Simulation summary

With PBEsol on r2SCAN+rVV10 geometries, we obtain for a free-standing (112) film of 8 cation layers cut from tetragonal (P42/nmc) HfO2 (indexed on a 3.6 × 3.6 × 5.2 Å cell, with 3 HF taken up on each face per 36 Å² cell) (remark: not checked against measurements; it may have no barrier to the lower form; only metastable) a surface energy (mean of both faces, relative to the crystal and free HF at 0 K) of -1.0 J/m², an energy relative to the bulk monoclinic (P21/c) phase and free HF at 0 K of -136.8 meV per cation and an energy change from the bare film (per HF taken up, negative if favorable) of -2.013 eV.

With r2SCAN+rVV10, we obtain for a slab model of the monoclinic Hf0.5Zr0.5O2 (111) surface (P21/c, free-standing, 5 cation layers) (Hf planes alternating with Zr planes, H2O coverage: 1 per 49 Å² cell on each face) (remark: this method missed its lab check) a surface energy (mean of both faces, relative to the crystal and free H2O at 0 K) of 1.1 J/m² and an energy change from the bare film (per H2O taken up, negative if favorable) of -1.807 eV.